Computed values

gaseous WI5 (name: tungsten pentaiodide) was studied in B2GP-PLYP-D3(BJ)//ωB97X-D3(BJ) (remark: not checked against measurements; probably a little low, as the bonds to iodine come out too short), where its vertical electron affinity EA_v equals 2.80 eV and its VDE of the anion equals 3.17 eV.
gaseous Ir(hfac)(C2H4) (name: (ethylene)(hexafluoroacetylacetonato)iridium) was studied in r2SCAN-D4//ωB97X-D3(BJ) (remark: not checked against measurements; an electronic state is unsure), where its vertical electron affinity EA_v equals 1.71 eV.
Within B2GP-PLYP-D3(BJ)//ωB97X-D3(BJ), gaseous CoBr(CO)3 (name: bromotricarbonylcobalt) (remark: not checked against measurements; the double hybrid and the other functionals disagree; a ground state's spin is unsure; spin-contaminated) is found to have a vertical electron affinity EA_v of 0.31 eV.
Within CCSD(T)//ωB97X-D3(BJ), gaseous TiI (name: titanium monoiodide) (remark: not checked against measurements; probably a little low, as the bonds to iodine come out too short) is found to have a vertical electron affinity EA_v of 1.33 eV and a VDE of the anion of 1.47 eV.
gaseous NiBr (name: nickel monobromide) was studied in B2GP-PLYP-D3(BJ)//ωB97X-D3(BJ) (remark: not checked against measurements; the double hybrid and the other functionals disagree), where its vertical electron affinity EA_v equals 0.53 eV.
Within B2GP-PLYP-D3(BJ)//ωB97X-D3(BJ), gaseous Co(NH2)2 (name: diamidocobalt) (remark: not checked against measurements; spin-contaminated; not a one-electron transition, so may not be a spectrum's first strong band) is found to have a vertical electron affinity EA_v of 0.50 eV.
gaseous TiH2 (name: titanium dihydride) was studied in ωB97M-V//ωB97X-D3(BJ) (remark: not checked against measurements; spin-contaminated), where its vertical electron affinity EA_v equals 0.44 eV.
Within ωB97M-V//ωB97X-D3(BJ), gaseous Ru(CO)(N2) (name: carbonyl(dinitrogen)ruthenium) (remark: not checked against measurements; unsure, as CCSD(T) disagrees) is found to have a vertical electron affinity EA_v of 0.97 eV, an electron affinity (adiabatic) of 1.06 eV and a VDE of the anion of 1.16 eV.
gaseous Ir(OMe) (name: methoxoiridium) was studied in B2GP-PLYP-D3(BJ)//ωB97X-D3(BJ) (remark: not checked against measurements; spin-contaminated), where its vertical electron affinity EA_v equals 1.17 eV.
Within ωB97M-V//ωB97X-D3(BJ), gaseous CFClBrI (name: bromochlorofluoroiodomethane) (remark: not checked against measurements) is found to have a vertical electron affinity EA_v of 0.52 eV, an electron affinity (adiabatic) of 1.62 eV and a VDE of the anion of 2.80 eV.
gaseous GaHI (name: hydridoiodogallium) was studied in CCSD(T)//ωB97X-D3(BJ) (remark: not checked against measurements; probably a little low, as the bonds to iodine come out too short), where its vertical electron affinity EA_v equals 1.59 eV and its VDE of the anion equals 2.60 eV.
gaseous MoO2ClI (name: chloroiododioxomolybdenum) was studied in ωB97M-V//ωB97X-D3(BJ) (remark: not checked against measurements; probably a little low, as the bonds to iodine come out too short), where its vertical electron affinity EA_v equals 2.34 eV.
Within ωB97M-V//ωB97X-D3(BJ), gaseous IrO3 (name: iridium trioxide) (remark: not checked against measurements) is found to have a vertical electron affinity EA_v of 3.12 eV and an electron affinity (adiabatic) of 3.33 eV.
Within CCSD(T)//ωB97X-D3(BJ), gaseous RuO2I (name: iododioxoruthenium) (remark: not checked against measurements; probably a little low, as the bonds to iodine come out too short) is found to have a vertical electron affinity EA_v of 3.12 eV and a VDE of the anion of 3.40 eV.
gaseous Mo(CO)2(N2) (name: dicarbonyl(dinitrogen)molybdenum) was studied in ωB97M-V//ωB97X-D3(BJ) (remark: not checked against measurements), where its vertical electron affinity EA_v equals 0.93 eV, its electron affinity (adiabatic) equals 0.96 eV and its VDE of the anion equals 1.01 eV.
gaseous BH2I (name: iodoborane) was studied in r2SCAN-D4//ωB97X-D3(BJ) (remark: not checked against measurements), where its vertical electron affinity EA_v equals 0.53 eV, its electron affinity (adiabatic) equals 0.75 eV and its VDE of the anion equals 1.23 eV.